We ran WC on zinc-blende SiGe (F-43m) (-0.75% biaxial strain in the (001) plane) and found that its energy relative to the unstrained cell is 1.149 meV/atom and its mean in-plane stress, positive in tension is -1.166 GPa.
We ran DFT (LDA) on MgSiTe3 (#8) (at a pressure of 1.5 GPa) (remark: doubtful) and found that its density of states within about 0.2 eV of the Fermi level is 0.211 states/eV per atom.
When Fe3Co2Ni (#10) (ε_biax = +2% in the (100) plane) is calculated with DFT-PBE, the lattice constant a is 6.172 Å, the lattice constant b is 2.885 Å, the lattice constant c is 8.224 Å, the density is 8.100 g/cm³, the mean distance to the nearest neighbour is 2.448 Å and the shortest distance from Co to its first shell of neighbours is 2.430 Å.
We ran PET-OMat-S (machine-learned potential) on NiAl (#198) and found that its energy of formation is -0.64 eV/atom. In experiments on NiAl (cubic, Pm-3m), the formation enthalpy is -118.4 kJ/mol (298 K).
We ran DFT (r2SCAN) on Hf2WMo3N6 (#156) (-0.8% uniaxial deformation along [0001]) and found that its lattice constant a is 2.933 Å, its lattice constant c is 17.04 Å, its density is 11.94 g/cm³, its mean distance to the nearest neighbour is 2.201 Å, its shortest distance from W to its first shell of neighbours is 2.185 Å and its longest distance from W to its first shell of neighbours is 2.205 Å.
We ran SevenNet-l3i5 (machine-learned potential) on LiAu2 (#65) and found that its volume is 18.2 Å³/atom.
We ran RPBE on HfZr3C4 (C2/m) (+3% biaxial strain in the (010) plane) and found that its volume is 13.7 Å³/atom.
When AgSrLaTeO6 (#216) is calculated with SevenNet-0 (machine-learned potential), the energy of formation is -1.82 eV/atom.
We ran PET-OMAD-S (machine-learned potential) on CaMg2N2 (#164) and found that its bulk modulus is 109 GPa.
We ran PET-OMat-S (machine-learned potential) on K2ZrWO6 (#123) and found that its shear modulus (Hill average) is 94.97 GPa, its Young's modulus (Hill average) is 234.0 GPa, its elastic constant C11 is 363.1 GPa, its elastic constant C12 is 65.99 GPa, its elastic constant C13 is 58.17 GPa and its elastic constant C33 is 242.7 GPa.
We ran DFT-PBE on O3-NaScO2 (R-3m) (-1.2% uniaxial strain along [0001]) and found that its mean transverse strain is 0.140 %.
We ran DFT-PBEsol on CdZnS2 (P3m1) (+1% biaxial strain in the (0001) plane) and found that its volume is 22.2 Å³/atom.
When Sr2H3I (#164) (+2% uniaxial deformation along [1-100]) is calculated with DFT-PBE, the mean transverse strain is -0.523 %.
When SiSe2 (P3121) (-0.5% biaxial strain in the (0001) plane) is calculated with PBE0, the theoretical band gap is 3.01 eV. In the lab, unstrained SiSe2 (phase not stated) shows a band gap of 2.4 eV.
We ran PBE+D3(BJ) on ScSb3Se4Te2 (#160) and found that its energy of formation is -0.57 eV/atom.
We ran PET-OMat-S (machine-learned potential) on Y3Sc3InN7 (#160) (+1.5% uniaxial deformation along [0001]) and found that its energy relative to the unstrained cell is 2.728 meV/atom and its uniaxial stress, positive in tension is 4.529 GPa.
We ran DFT-PBEsol on Zn2SnSe2Te (#44) and found that its energy of formation is -0.31 eV/atom.
We ran PBE+U on Mn2HfO4 (#91) and found that its theoretical gap between filled and empty bands at the mesh's k-points, which can be wider than the band gap (0 if under 0.1 eV) is 2.25 eV.
We ran DFT (r2SCAN) on HfZrTi4N6 (#12) (+2.4% uniaxial deformation along [001]) and found that its longest distance from Zr to its first shell of neighbours is 2.260 Å and its mean transverse strain is -0.549 %.
When SrCu2B2O6 (I4/mcm) is calculated with hybrid DFT (HSE06) (remark: not the ground state; doubtful), the largest spin moment on one atom is 0.703 μB.
When SrTiO3 (#160) is calculated with GW (G0W0@PBE), the theoretical smallest direct gap is 4.243 eV. As measured, SrTiO3 (Pm-3m) has a smallest direct gap of 3.74 eV (photoelectrolysis quantum efficiency).
When TiAl2 (#225) is calculated with DFT (LDA), the energy of formation is 0.27 eV/atom.
We ran DFT (r2SCAN) on NaGe5 (#113) (+2% uniaxial deformation along [110]) and found that its lattice constant a is 5.670 Å, its lattice constant c is 7.820 Å, its density is 5.101 g/cm³, its mean distance to the nearest neighbour is 2.551 Å, its shortest distance from Na to its first shell of neighbours is 2.759 Å and its longest distance from Na to its first shell of neighbours is 3.275 Å.
When Pb2ZrTiO6 (#123) is calculated with DFT-PBE, the theoretical band gap is 2.30 eV.
We ran DFT-PBEsol on a two-dimensional crystal of NbCoTe2 (isotropic in-plane strain of +1%) and found that its theoretical band gap is 0.00 eV.
When LaIn2N3 (#164) (P3m1 ordered phase, 17% dissimilar pairs) is calculated with DFT-PBEsol, the volume is 14.3 Å³/atom.
We ran DFT-PBEsol on MnSe (#194) (ε_biax = +0.5% in the (10-10) plane) and found that its lowest optical phonon at the zone centre (negative if imaginary) is 95.49 cm⁻¹.
When NbHf3O8 (#10) is calculated with PET-OMat-S (machine-learned potential), the volume is 12.6 Å³/atom.
We ran PET-OMAD-S (machine-learned potential) on HfPtSi2 (#31) and found that its volume is 15.2 Å³/atom.
We ran MACE-MPA-0 (machine-learned potential) on ZrGe2O6 (#21) and found that its volume is 19.9 Å³/atom.
When Cs4Mn2O5 (Cm) is calculated with PBE+U, the lattice constant a is 11.74 Å, the lattice constant b is 6.917 Å, the lattice constant c is 8.471 Å and the β of the conventional cell is 100.3 °.
We ran DFT (r2SCAN) on Pb3Hf2SnO9 (#123) (at a pressure of 3 GPa) and found that its lattice constant a is 4.092 Å, its lattice constant c is 12.21 Å, its density is 10.08 g/cm³, its mean distance to the nearest neighbour is 2.204 Å and its mean distance from the Hf site to its 6 nearest neighbours is 2.046 Å.